According to GGA-PBEsol, the band of the wag of CH2 bonded to two C (one mode per cell) at the reacting site after the step O-H* + Si(nPr)(OMe)3 → O-Si(nPr)(OMe)2* + MeOH on OH-terminated α-cristobalite SiO2(101) with 4.9 single Si-OH groups per nm² (1.6 nm² surface cell) (remark: not checked against measurements; the product may have lower forms) has an infrared intensity (per cell, field normal to the surface) of 0.2 km/mol.

According to GGA-PBEsol, the band of the rock of CH3 bonded to Si (mixed with the wag of SiH2 bonded to C and Si; the higher in wavenumber of 2 such; 2 modes per cell) at the reacting site after the step SiH3CH3(g) → SiH2CH3* + H* (at two bonded surface atoms (bare Si and bare Si)) on Si(110) surface with all other sites capped by H (1.3 nm² surface cell) (remark: not checked against measurements; the product may have lower forms; rough, from few k-points) has an infrared intensity (per cell, summed over both in-plane directions) of 150 km/mol.